First-principles data

[revTPSS] Zr3Nb3Au2 (R32) (remark: doubtful: it includes the strain energy of another functional's geometry): excess enthalpy over a mechanical mixture of Pm-3n Nb3Au and Pm-3n Zr3Au = -30.63 meV atom⁻¹